formula & space group & system & theory & remark & result \\
\hline
Nb & Im-3m & Pt migration by the vacancy mechanism, path: the lowest for long-range travel, on Nb's site, paired with a vacancy of Nb & r2SCAN meta-GGA & an unconfirmed saddle; the same calculation in PBEsol missed its lab check & pressure derivative of the migration barrier, dE_m/dP 0.7 Å3; rate of change of the diffusion barrier with equibiaxial tensile strain in the (110) plane, lowest value over orientations -66 meV/%; dE_m/dε for in-plane biaxial strain, (110) plane (ε > 0 in tension, max. over orientations) 59 meV/%; strain derivative of the migration barrier for uniaxial stress along [100] (tensile strain positive) -2 meV/% \\
beta-gallia & - & $\mathrm{F_{i}}$, μ$_{i}$ = μ$_{i}$(pure element) for every species & HSE06 hybrid DFT & a lower state may be missing; not checked against measurements & formation energy ΔE$_{f}$ with the Fermi level at the center of the bandgap 0.43 eV; ground-state defect charge for E$_{F}$ − E$_{V}$ = E$_{g}$/2 -1 e; formation energy E$_{f}$ of the defect with charge -1 for a Fermi level at the top of the valence band 2.55 eV \\
one F atom replacing one O atom in a-InGaZnO$_{4}$ cooled at a rate of 270 K ps⁻¹ & - & - & r2SCAN meta-GGA & a learned potential made the glass; not checked against measurements; the sites that gave a value needn't be typical & site-to-site spread (1σ) in the reaction energy of filling V_O from ½F$_{2}$ (empty q = 0, filled q = +1, E$_{F}$ at the CBM) 0.40 eV; site-to-site spread (1σ) in the reaction energy of filling V_O from ½F$_{2}$ (empty q = +2, filled q = +1, E$_{F}$ at the CBM) 0.50 eV \\
H incorporated interstitially at the interface of a commensurate heterostructure of tetragonal MoSi$_{2}$(110) and N-terminated WC-type TaN(0001) & - & one solute per 0.71 nm² of interface, lattice-matched at 4:9 surface cells with a 0.1° twist, mismatch strain of 2.8% and 2.5% taken up by TaN & r2SCAN meta-GGA & this method missed its lab check; an idealized interface, with no sites tried inside the TaN; the host has moments that may be an artifact; the fracture surfaces are metastable & Rice-Wang ΔW$_{sep}$ per solute, solute retained on the cleaved TaN surface (< 0 embrittling) -0.58 eV; shift in the work of separation per unit interface area due to segregation, for cleavage leaving the solute on TaN -0.13 J/m^2 \\
wurtzite GaN & P63mc & Cu on Ga's site & r2SCAN with HSE06 band edges & less sure for a partly filled d or f shell; the host's gap may be too narrow; this method missed its lab check & transition level ε(0/+) measured from the VBM 0.70 eV; transition level ε(0/+) measured down from the CBM 2.52 eV; transition level ε(-/0) measured from the VBM 1.50 eV; transition level ε(-/0) measured down from the CBM 1.71 eV; transition level ε(2-/-) measured from the VBM 2.80 eV; transition level ε(2-/-) measured down from the CBM 0.41 eV \\
In$_{2}$O$_{3}$ (cubic, Ia-3) with 6.25% Mo occupancy of the In sublattice (1.9×10²¹ cm⁻³) & - & periodically repeated neutral dopants, site with 6 O neighbors and point symmetry -3, r2SCAN lattice constants of the pristine host, no SOC & r2SCAN meta-GGA & the same calculation in HSE06 missed its lab check; another form is close in energy, and other methods may prefer it; dopant states pin the Fermi level, so the carrier count is an estimate & calculated ΔE$_{g}$ on doping (host-like band edges) 0.200 eV \\
Si-O bond breaking by HF in the water-solvated Si(CH$_{3}$)(OH)$_{2}$-OSi(OH)$_{3}$ cluster model of a low-permittivity organosilicate & - & plus 3 explicit H2O, etchant conc. 1 M, proceeding associatively & r2SCAN-D4/SMD//B3LYP-D4 & this method missed its lab check & activation free energy at 25 °C (largest rise from the reactants or any earlier minimum) 64.4 kJ/mol; log10 of the per-bond transition state theory rate in s⁻¹ at 25 °C in 1 M etchant 1.5 \\
NH$_{2}$/NH-terminated amorphous Si$_{3}$N$_{4}$ after structural rearrangement & - & one impact of a neutral 25 eV Ar atom, incident along the normal, aimed at a point 0.1 Å from the highest Si atom, on a line that passes 0.60 Å from H 0.7 Å above the top and 0.66 Å from N at the top, slab at 0 K, at the moment of the greatest force on the projectile & r2SCAN+rVV10 on r2SCAN geometries & not checked against measurements; one trajectory, not a mean; a learned potential made the glass & potential energy with respect to the substrate at rest and the projectile at infinite separation 7.57 eV \\
gaseous SnCl3(NH2)⁻ & - & doublet, anion of: amidotrichlorotin & ωB97X-D3(BJ) & - & θ$_{max}$(Cl–Sn–N) 105 deg \\
gas-phase protolysis Ir(acac)(CO)2 + HCOOH → Ir(HCOO)(CO)2 + Hacac & - & Hacac: acetylacetone (enol), acac: acetylacetonate & ωB97M-V//ωB97X-D3(BJ) & this method missed its lab check on activation energies; the saddle lies below the separated products; a lower saddle may exist & H(TS) − H(separated reactants) at 298 K on the singlet (S = 0) surface 28.0 kJ/mol \\
Pca21-phase HfO$_{2}$ doped with 3.12% La and 3.12% Al (cation-site basis) and containing 1.56% compensating O vacancies (O-site basis) & - & unstressed, one Hf$_{30}$LaAlO$_{63}$ SQS, +P to −P along the lowest unconstrained path located, 32 f.u. switched & HSE06 on r2SCAN+rVV10 geometries & not checked against measurements & polarisation switching barrier 27.2 meV per formula unit \\
amorphous In-Ga oxide (In:Ga = 3:1) & - & O atom (bonded to 4 In; to 3 In without the defect; 3.30 Å from the defect) at interstitial H (charge +1; as a hydroxyl; nearest metals In at 2.7 Å, In at 2.8 Å, In at 2.8 Å, Ga at 3.0 Å and In at 3.2 Å) & HSE06 on r2SCAN geometries & such values missed their lab check; a learned potential made the glass; includes a lasting rearrangement of the glass & ¹⁷O C_Q 2.80 MHz \\
amorphous In-Ga-Zn-O (In:Ga:Zn = 1:3:2) & - & Ga atom (bonded to 5 O; to 4 O without the defect; 3.33 Å from the defect) at an O vacancy holding two H (charge 0; as two H on metals; the missing O was bonded to 1 Ga and 3 Zn; nearest metals Ga at 1.8 Å, Zn at 2.0 Å, Zn at 2.2 Å, Zn at 2.2 Å and Ga at 3.0 Å) & HSE06 on r2SCAN geometries & such values missed their lab check; a learned potential made the glass & ⁷¹Ga NMR quadrupolar coupling parameter C_Q 6.0 MHz \\
thermal ALD of RuAl on Al-terminated RuAl(100) from Ru(dmbd)(CO)3, then AlCl3, then H2 & - & doses: 10 Pa for 2 s then 100 Pa for 10 s then 100 Pa for 10 s, with 5 s purges, dmbd: 2,3-dimethylbutadiene & a mean-field microkinetic model on rev-vdW-DF2 (worse than guessing on published processes) & this model missed its lab check; growth from the precursor alone may be false; the model has no sink for the precursor's carbon, so any that stays limits growth; no growth of RuAl, with solid C favoured; that may be false, as this functional puts deposition too far uphill & net growth per cycle (GPC) of Al at 100 °C 0.00 atoms/nm²; net growth per cycle (GPC) of Ru at 100 °C 0.00 atoms/nm²; net growth per cycle (GPC) of Al at 200 °C 0.00 atoms/nm²; net growth per cycle (GPC) of Ru at 200 °C 0.00 atoms/nm² \\
reaction TiCpCl2* → TiCl2* + (Cp)* on Al-terminated Al3Ti(110) & - & - & rev-vdW-DF2 & this method puts whole depositions too far uphill & ΔE$_{r}$ (each adsorbed species calculated separately) 0.80 eV \\
the gas-phase reaction B(OiPr)3 → BH(OiPr)2 + Me2CO & - & - & CCSD(T)//PBE0-D3(BJ) & not checked against measurements & reaction enthalpy at 298 K 176.4 kJ/mol \\
elemental silicon & No. 227 & cleavage on the (210) plane, bulk interplanar distance at the cut d = 0.61 Å & r2SCAN meta-GGA & - & cleavage stress σ at an opening of 0.15 Å (unrelaxed) 12.1 GPa; cleavage stress σ at an opening of 0.3 Å (unrelaxed) 20.5 GPa; cleavage stress σ at an opening of 0.45 Å (unrelaxed) 26.0 GPa; cleavage stress σ at an opening of 0.6 Å (unrelaxed) 29.1 GPa; cleavage stress σ at an opening of 0.8 Å (unrelaxed) 30.6 GPa; cleavage stress σ at an opening of 1.05 Å (unrelaxed) 28.8 GPa \\
Ca-Si co-doped wurtzite GaN with 16.7% Ca and 16.7% Si on the cation sites & - & 0 GPa, Ga$_{32}$Ca$_{8}$Si$_{8}$N$_{48}$ quasirandom supercell, single configuration, one polar domain & r2SCAN+rVV10 & not checked against measurements & elastic stiffness C$_{11}$ 282 GPa; elastic stiffness C$_{12}$ 125 GPa; elastic stiffness C$_{13}$ 100 GPa; elastic stiffness C$_{33}$ 289 GPa; elastic stiffness C$_{44}$ 76 GPa \\
the reaction Pt(acac)2(g) + SiH3N(CH3)2(g) → PtSi(s) + 2 CH3C(O)CHCCH2(g) + CH3NCH2(g) + H2(g) + 2 H2O(g) & - & acac: acetylacetonate & r2SCAN+rVV10//rev-vdW-DF2 & this method missed its lab check, putting depositions too far uphill & electronic energy of reaction 2.57 eV; thermodynamic driving force as ΔG of reaction at 200 °C, each gas at 1 bar -0.90 eV; thermodynamic driving force as ΔG of reaction at 300 °C, each gas at 1 bar -1.56 eV; thermodynamic driving force as ΔG of reaction at 400 °C, each gas at 1 bar -2.21 eV \\
SiBr$_{2}$Cl$_{2}$_ads → SiBrCl$_{2}$_ads + Br_ads on silicon-terminated tetragonal WSi$_{2}$(112) & - & - & harmonic transition-state theory on RPBE//rev-vdW-DF2 & the reactant is unbound in this method, so this means little & log10 of the forward rate coefficient in s⁻¹ at 200 °C 6.3; log10 of the forward rate coefficient in s⁻¹ at 300 °C 7.4; log10 of the forward rate coefficient in s⁻¹ at 400 °C 8.2 \\
methylated amorphous SiO$_{2}$ with 2.8 Si-CH$_{3}$/nm² and 1.4 OH/nm² (model of SiOCH) & - & inhibitor layer of butyltrihydroxysilane (bound by Si(nBu)(OH)3 → SiC4H11O3* + H*, opening a bond of the surface), 1.45 nm² periodic slab model & ωB97M-V//r2SCAN+rVV10 & r2SCAN+rVV10 missed its lab check on layers' densities and losses; one patch of a glass that a learned potential made; the slab may have a lower form & θ$_{sat}$, until sites run out or further molecules gain over 0.5 eV less than the first 2.8 molecules per nm² \\
dissociation step *OCCHCO → *CHCO + *CO on the (0001) facet of Co & - & - & r2SCAN+rVV10//rev-vdW-DF2 & not checked against measurements & ΔE$_{r}$ (each adsorbed species calculated separately) -0.72 eV \\
clean W(110) & - & reaction Hf(NMe2)4 → Hf(NMe2)3* + NMe2* (Hf(NMe2)4 = tetrakis(dimethylamido)hafnium) at a full inhibitor layer of butylphosphonic acid (bound by BuPO3H2 → PC4H10O3* + ½ H2; 5.4 per nm²), less one molecule per cell,, 1.48 nm² periodic slab model & r2SCAN+rVV10 & not checked against measurements; from a constrained structure, not a true saddle; the inhibitors move aside, over an unknown barrier; the reference layer relaxed to a lower form & transition-state energy relative to the separated reactants 7.43 eV; activation energy from the adsorbed state 8.16 eV; shift of the transition-state energy by the inhibitor, inhibited less uninhibited surface, each at its best site 11.02 eV \\
surface decomposition of CH$_{3}$Cl* to CH$_{3}$* + Cl* on the Si termination of NbSi$_{2}$(10$\bar{1}$2) & - & - & harmonic transition-state theory on r2SCAN+rVV10//rev-vdW-DF2 & the same calculation in rev-vdW-DF2 missed its lab check on barriers & log10 of the forward rate coefficient in s⁻¹ at 200 °C 7.8; log10 of the forward rate coefficient in s⁻¹ at 300 °C 8.9; log10 of the forward rate coefficient in s⁻¹ at 400 °C 9.6; log10 of the reverse rate constant in s⁻¹ at 300 °C, per site at unit coverages -9.7; log10 γ at 300 °C, γ = reaction probability per gas-surface collision -2.8 \\
the aqueous conversion of [Sc(OH)2(H2O)4]⁺ (octahedral, singlet) to [Sc(OH)2(H2O)5]⁺ (pentagonal bipyramidal, singlet) & - & balanced by liquid water & PBE0-D3(BJ)/SMD//B3LYP-D4 with no outer waters & not checked against measurements; a structure keeps a stray imaginary mode & standard Gibbs free energy change at 25 °C 27.3 kJ/mol \\
2H-aluminium nitride & - & $\mathrm{As_{Al}}$ & DD-RSH-CAM & - & nearest-neighbour As–N distance, charge state +2 1.80 Å; displacement of As from the lattice site in charge state +2 0.00 Å; nearest-neighbour As–N distance, charge state 0 1.90 Å; displacement of As from the lattice site in charge state 0 0.01 Å; nearest-neighbour As–N distance, charge state -2 1.98 Å; displacement of As from the lattice site in charge state -2 0.51 Å \\
gaseous SiMe2 & - & - & PBE0-D3(BJ) & - & electric dipole moment 1.38 D; E(HOMO) -5.96 eV; calculated ΔE$_{HOMO}$-LUMO 3.87 eV; E$_{ZPVE}$ 186.0 kJ/mol; S°(298 K) 302 J/(mol K); harmonic wavenumber of the strongest infrared band 660 cm⁻¹ \\
1L-GaTe (GaSe type) on polar 1L α-In$_{2}$Se$_{3}$ & - & 1×1 on 1×1 cells, the polar layer strained to fit, the polar layer's dipole away from GaSe-type GaTe, which lies on its sixfold side & rev-vdW-DF2 with spin-orbit coupling & not checked against measurements & calculated VBM–CBM gap 0.17 eV \\
(2×2)-O_hcp/Ru(0001) at θ_O = 0.25 & - & surface Ru atom (bonded to 9 Ru, and to F of the adsorbate; 1.2 Å below the adsorbate-free surface's top heavy atom) beside reacted NF3 (split into FN (on Ru) and 2 × F (on Ru)), surface concentration Γ = 0.99 nm⁻² & RPBE ΔSCF on r2SCAN+rVV10 geometries & its lab check passed, but had no case like this; other products may be lower & binding energy E$_{b}$ of the ruthenium 3d5/2 level with respect to the Fermi energy after calibration to one experimental line 280.05 eV; binding energy offset of the ruthenium 3d5/2 photoemission peak from the substrate's own peak 0.05 eV \\
3R-molybdenum(IV) sulfide & No. 160 & $\mathrm{Fe_{Mo}}$ & r2SCAN+rVV10 with HSE06 band edges & less sure for a partly filled d or f shell; this method missed its lab check & transition level ε(0/+) measured from the VBM 0.23 eV; transition level ε(0/+) measured down from the CBM 1.20 eV; transition level ε(-/0) measured from the VBM 0.66 eV; transition level ε(-/0) measured down from the CBM 0.77 eV \\
R3m InGaZnO$_{4}$ with 25% of the In atoms replaced by Ti (3.1×10²¹ cm⁻³) & - & Ga and Zn ordered into separate layers, periodic impurities in the neutral charge state, lattice vectors from r2SCAN before doping, SOC off & LAK on r2SCAN geometries & not checked against measurements; one dopant per cell can't show mixed charge states; dopant states pin the Fermi level, so the carrier count is an estimate & ratio of free-electron concentration to dopant concentration 0.12 \\
two-atom system of uncharged Cr and In in free space & - & energetically lowest electronic state obtained & scalar-relativistic r2SCAN & - & energy separation of the two lowest-lying electronic configurations found at an internuclear distance of 0.9 Å 0.25 eV; energy separation of the two lowest-lying electronic configurations found at an internuclear distance of 1 Å 0.18 eV; energy separation of the two lowest-lying electronic configurations found at an internuclear distance of 1.1 Å 0.13 eV; energy separation of the two lowest-lying electronic configurations found at an internuclear distance of 1.2 Å 0.01 eV; energy separation of the two lowest-lying electronic configurations found at an internuclear distance of 1.3 Å 0.29 eV; energy separation of the two lowest-lying electronic configurations found at an internuclear distance of 1.4 Å 0.43 eV \\